{"compound": "α-quartz silicon(IV) oxide", "system": "oxygen divacancy (VO–VO), charge +1, spin 1/2, about C1 symmetry, nucleus: O with 2 Si at 1.61 to 1.64 Å, 1.64 Å from the atom with the most spin, the lower in isotropic coupling's size of 2 such", "method": "r2SCAN on HSE06 geometries", "remark": "this charge is never the stable one", "¹⁷O quadrupole coupling constant [MHz]": -5.23, "∫(ρ↑ − ρ↓) dV over the atom's Voronoi cell [electrons]": 0.067}
{"compound": "monoclinic HfO2", "space_group": "P21/c", "system": "C on O's site next to F on O's site, charge 0, spin 1/2, on the O site with 4 Hf at a mean 2.20 Å and the O site with 3 Hf at a mean 2.08 Å, about C1 symmetry, nucleus: O with 4 Hf at 2.13 to 2.27 Å, 2.75 Å from the atom with the most spin", "method": "PBEsol on HSE06 geometries", "remark": "this charge is never the stable one; the sign means little, as η is near 1", "¹⁷O quadrupole coupling constant [MHz]": -0.60}
{"compound": "sapphire (aluminium oxide)", "system": "Ge-H pair (Ge_Al–Hᵢ), charge +1, spin 1/2, about C1 symmetry, nucleus: O with 3 Al at 1.85 to 1.99 Å and 1 Ge at 1.93 Å, 1.93 Å from the atom with the most spin", "method": "DD-PBE0 on HSE06 geometries", "remark": "this charge is never the stable one; the sign means little, as η is near 1", "¹⁷O quadrupole coupling constant [MHz]": -2.70}
{"compound": "monoclinic ZrO2", "space_group": "P21/c", "system": "C on O's site, charge +1, spin 1/2, on the O site with 3 Zr at a mean 2.09 Å, about C1 symmetry, nucleus: O with 1 C at 1.38 Å and 3 Zr at 2.13 to 2.80 Å, 1.38 Å from the atom with the most spin", "method": "r2SCAN on HSE06 geometries", "remark": "this charge is never the stable one", "¹⁷O quadrupole coupling constant [MHz]": -7.43, "∫(ρ↑ − ρ↓) dV over the atom's Voronoi cell [electrons]": 0.116}
{"compound": "HfZrO₄ (hafnium zirconate)", "space_group": "#7", "system": "substitutional C on the O site (CO), polar orthorhombic phase, Hf and Zr in alternate (001) planes, charge +3, spin 1/2, on the O site with 2 Hf and 2 Zr at a mean 2.19 Å, about C1 symmetry, nucleus: O with 1 C at 1.38 Å, 2 Zr at 2.16 to 2.48 Å and 1 Hf at 2.29 Å, 1.38 Å from the atom with the most spin", "method": "r2SCAN on HSE06 geometries", "¹⁷O quadrupole coupling constant [MHz]": -6.61, "∫(ρ↑ − ρ↓) dV over the atom's Voronoi cell [electrons]": 0.086}
{"compound": "MgO (magnesium monoxide)", "space_group": "#225", "system": "vacancy on the Mg sublattice (VMg), charge -1, spin 1/2, about C4v symmetry, nucleus: O with 5 Mg at 1.99 to 2.06 Å, 3.06 Å from the atom with the most spin, mean of 4 alike", "method": "r2SCAN on HSE06 geometries", "remark": "HSE06, which gave the structure, may spread the hole too far", "¹⁷O quadrupole coupling constant [MHz]": 0.96, "∫(ρ↑ − ρ↓) dV over the atom's Voronoi cell [electrons]": 0.048}
{"compound": "InGaZnO4", "space_group": "P2/m", "system": "Al on Zn's site next to a vacancy of Zn, Ga and Zn ordered in rows, charge 0, spin 1/2, about C1 symmetry, nucleus: O with 2 Ga at 1.87 to 2.17 Å and 2 Zn at 2.04 Å, 2.49 Å from the atom with the most spin", "method": "r2SCAN on HSE06 geometries", "remark": "this charge is never the stable one", "¹⁷O quadrupole coupling constant [MHz]": -3.08, "∫(ρ↑ − ρ↓) dV over the atom's Voronoi cell [electrons]": 0.112}
{"compound": "β-gallia", "space_group": "#12", "system": "substitutional W on the Ga site (WGa), charge +2, spin 1/2, on the Ga site with 6 O at a mean 2.00 Å, about Cs symmetry, nucleus: O with 2 Ga at 1.89 to 2.04 Å and 1 W at 1.93 Å, 1.93 Å from the atom with the most spin, mean of 2 alike", "method": "PBEsol on HSE06 geometries", "remark": "the sign means little, as η is near 1", "¹⁷O quadrupole coupling constant [MHz]": 2.23}